Compound; Space group; Case; Method; Remark; Result
BN; F-43m; vacancy of B next to interstitial H, charge +1, spin 3/2, about C3v symmetry, nucleus: N with 3 B at 1.53 Å, with the most spin, mean of 3 alike; HSE06; "a state with opposed spins is lower; not HSE06's ground state"; "isotropic hyperfine parameter A_iso of ¹⁴N 12.1 MHz; ¹⁴N dipolar HFCC A_dip (A∥ = A_iso + 2A_dip) 12.3 MHz; CQ(¹⁴N) 3.39 MHz; electric field gradient asymmetry parameter 0.00; net unpaired spin inside the atomic Voronoi polyhedron 0.694 electrons; spin-up minus spin-down s occupation in the atom's PAW sphere 0.022 electrons"
aluminum nitride; -; Hf substitutional on Al complexed with an Al vacancy (HfAl–VAl), charge +1, spin 3/2, about Cs symmetry, nucleus: N with 3 Al at 1.87 to 1.89 Å, with the most spin, mean of 2 alike; DD-PBE0 on HSE06 geometries; the ground state is unsure; "isotropic hyperfine parameter A_iso of ¹⁴N 9.27 MHz; ¹⁴N dipolar HFCC A_dip (A∥ = A_iso + 2A_dip) 12.5 MHz; CQ(¹⁴N) 5.58 MHz; net unpaired spin inside the atomic Voronoi polyhedron 0.835 electrons"